Compound  Method  Remark  Valence offset (film less substrate) [eV]  Conduction offset (film less substrate) [eV]
Rb₂PtC₂(10-10)/LiBr(100) heterointerface  r2SCAN+rVV10 with HSE06 band edges  -  2.22  -2.42
Sr₃BiN(110)/KCl(110) heterointerface, coincidence cell 2  r2SCAN+rVV10 with HSE06 band edges  -  5.37  -0.500
InSb(100)/ThOS(001) heterointerface  r2SCAN+rVV10 with HSE06 band edges  -  2.02  0.262
I41/amd TbAsO4(110) on P63mc ZnO(10-10)  r2SCAN+rVV10 with HSE06 band edges  4f levels left out  -1.49  1.99
PbS(110)/Ag₂SO₄(011) heterointerface, coincidence cell 2  r2SCAN+rVV10 with HSE06 band edges  -  1.58  -1.14
tetragonal PbTiO₃(210)/LaScO₃(111) heterointerface  r2SCAN+rVV10 with HSE06 band edges  -  0.581  -2.40
SnTe(100)/tetragonal BaTiO₃(100) heterointerface  r2SCAN+rVV10 with HSE06 band edges  -  3.55  0.524
Rb₂ZnCl₄(001)/MgTe(10-10) heterointerface  r2SCAN+rVV10 with HSE06 band edges  -  -2.45  0.396